Computed values

vdW-DF-cx gives In2B3AsBi4 (R3m) a density of states within about 0.2 eV of the Fermi energy of 0.373 states/eV per atom.
PBEsol predicts that Ag9Li (P4/mmm) (remark: doubtful) has a density of states within about 0.2 eV of the Fermi energy of 0.251 states/eV per atom.
HSE06 predicts that BaPdSn2 (R-3m) has a density of states within about 0.2 eV of the Fermi energy of 0.316 states/eV per atom and a ⟨vF⟩ of 7.268 10⁵ m/s.
HSE06 gives Ta2TiSi2C5 (P3m1) (-4.5% (11-20) biaxial strain, out-of-plane dimension fixed) a density of states within about 0.2 eV of the Fermi energy of 0.161 states/eV per atom, a strain energy Es of 85.65 meV atom⁻¹ and a mean in-plane stress σ∥ (positive = tensile) of -26.87 GPa.
r2SCAN+rVV10 gives Sr2RuGa (R3m) (-1.5% biaxial strain parallel to (0001)) a density of states within about 0.2 eV of the Fermi energy of 0.755 states/eV per atom, a ⟨vF⟩ of 3.986 10⁵ m/s, a strain energy Es of 5.550 meV atom⁻¹ and a mean in-plane stress σ∥ (positive = tensile) of -1.925 GPa.
vdW-DF3-opt2 predicts that TiSnO (P3m1) has a density of states within about 0.2 eV of the Fermi energy of 0.487 states/eV per atom and a ⟨vF⟩ of 3.965 10⁵ m/s.
mTASK gives AgHg2Cu3 (P-3m1) a density of states within about 0.2 eV of the Fermi energy of 0.257 states/eV per atom.
LDA predicts that In5Ge (Cmmm) (cell parameters taken from In5Sn) has a density of states within about 0.2 eV of the Fermi energy of 0.495 states/eV per atom.
r²SCAN gives Nb3Ru4Mo (P4/mmm) (on the lattice of Nb3W4Mo) a density of states within about 0.2 eV of the Fermi energy of 1.511 states/eV per atom.
r²SCAN predicts that Nb6ReAl (Pm-3) has a density of states within about 0.2 eV of the Fermi energy of 0.624 states/eV per atom.
revTPSS predicts that TiCr2 (Fd-3m) (-1.5% biaxial strain in the (001) plane) has a density of states within about 0.2 eV of the Fermi energy of 0.533 states/eV per atom, a strain energy Es of 6.247 meV atom⁻¹ and a mean in-plane stress σ∥ (positive = tensile) of -4.792 GPa.
optB88-vdW predicts that NbRuPdCu (Pmmm) has a density of states within about 0.2 eV of the Fermi energy of 0.318 states/eV per atom and a ⟨vF⟩ of 4.275 10⁵ m/s.
r²SCAN predicts that HfMo2Si6 (C222) (remark: doubtful: the average over energy may be far from the value at the Fermi level itself, and can even change the other way) has a density of states within about 0.2 eV of the Fermi energy of 0.232 states/eV per atom.
OFR2 gives InCu3O2 (R-3m) (under 15 GPa pressure) a density of states within about 0.2 eV of the Fermi energy of 0.156 states/eV per atom.
optB86b-vdW gives HfPd3Zn2 (P4/mmm) a density of states within about 0.2 eV of the Fermi energy of 0.437 states/eV per atom.
PBEsol predicts that PdTe (Cmcm) has a density of states within about 0.2 eV of the Fermi energy of 0.417 states/eV per atom, a ⟨vF⟩ of 5.777 10⁵ m/s, a free-carrier plasma energy averaged over all directions of 4.674 eV and a ⟨ρλ⟩ (orientational average) of 16.45 10⁻¹⁶ Ω m².
r2SCAN+rVV10 predicts that BaCrF6 (R-3m) (remark: doubtful: the run may have ended in a false, metastable or unconverged electronic or spin state) has a density of states within about 0.2 eV of the Fermi energy of 0.629 states/eV per atom and a spin polarisation of the electronic states near the Fermi level of 100 %.
optB88-vdW predicts that Sn2GeSi (Pmm2) has a density of states within about 0.2 eV of the Fermi energy of 0.068 states/eV per atom.
HSE12s predicts that ZrIr2Pt (P4/mmm) has a density of states within about 0.2 eV of the Fermi energy of 0.305 states/eV per atom, a ⟨vF⟩ of 7.631 10⁵ m/s, a shear modulus (VRH average) of 182.8 GPa, an aggregate Young's modulus Y (VRH) of 453.8 GPa, a C11 of 489.3 GPa and a C12 of 180.1 GPa.
BEEF-vdW predicts that Ga3AlN3Sb (Cm) (+2.4% (001) biaxial strain, out-of-plane dimension fixed) has a density of states within about 0.2 eV of the Fermi energy of 0.059 states/eV per atom, a strain energy Es of 12.87 meV atom⁻¹ and a mean in-plane stress σ∥ (positive = tensile) of 5.457 GPa.
WC predicts that LaAgZn2 (R3m) has a density of states within about 0.2 eV of the Fermi energy of 0.861 states/eV per atom and a ⟨vF⟩ of 3.635 10⁵ m/s.
r²SCAN gives corundum-type V2O3 (R-3c) (-1.2% biaxial strain parallel to (10-10)) a density of states within about 0.2 eV of the Fermi energy of 0.434 states/eV per atom, a spin polarisation of the electronic states near the Fermi level of 100 %, a maximum spin magnetic moment on a single atom of 1.646 Bohr magnetons, a strain energy Es of 0.118 meV atom⁻¹ and a mean in-plane stress σ∥ (positive = tensile) of -1.514 GPa. When unstrained V2O3 (R-3c) is measured, the ordered moment is 1.2 μB (for V).
PBEsol gives Pd4Au (Immm) a density of states within about 0.2 eV of the Fermi energy of 1.818 states/eV per atom, a shear modulus (VRH average) of 47.92 GPa, an aggregate Young's modulus Y (VRH) of 133.0 GPa, a Poisson's ratio (Hill) of 0.388, a polycrystalline longitudinal sound velocity of 4.365 km/s and a transverse acoustic velocity vT in polycrystalline form of 1.866 km/s.
LDA gives K2AgAuTe2 (P-6m2) a density of states within about 0.2 eV of the Fermi energy of 0.033 states/eV per atom.